[r²SCAN] orthorhombic AlFe6Si5 (Immm, no. 71), (001) face, 11.7 Å film (remark: doubtful: the cells may be in different spin or electronic states, so their differences needn't come from the stated change): density of states within about 0.2 eV of the Fermi level = 0.505 states/eV per atom